4H-SiC in P63mc, F on C's site next to vanadium (V, which isn't a vacancy) on Si's site, 4H polytype, charge +2, C1 symmetry, atom: the defect's F, with 2 Si and 1 V as neighbours by DFT (r2SCAN) => largest wavenumber from the one-atom partial Hessian (rest of the lattice frozen) 385 1/cm, Einstein wavenumber along the intermediate principal axis (all other atoms fixed) 237 1/cm, lowest principal Einstein frequency of the atom with the rest of the lattice held fixed 197 1/cm
Ge, N$_{\mathrm{Ge}}$-Ga$_{\mathrm{Ge}}$ complex, at the measured lattice, charge 0, C3v symmetry, atom: the defect's N, with 3 Ge and 1 Ga as neighbours by DFT (r2SCAN) => largest wavenumber from the one-atom partial Hessian (rest of the lattice frozen) 401 1/cm, Einstein wavenumber along the intermediate principal axis (all other atoms fixed) 400 1/cm, lowest principal Einstein frequency of the atom with the rest of the lattice held fixed 383 1/cm
c-BN, H$_{\mathrm{i}}$-C$_{\mathrm{N}}$ complex, charge 0, Cs symmetry, atom: the defect's C, with 1 H and 4 B as neighbours by DFT (r2SCAN) => largest wavenumber from the one-atom partial Hessian (rest of the lattice frozen) 1212 1/cm, Einstein wavenumber along the intermediate principal axis (all other atoms fixed) 1029 1/cm, lowest principal Einstein frequency of the atom with the rest of the lattice held fixed 696 1/cm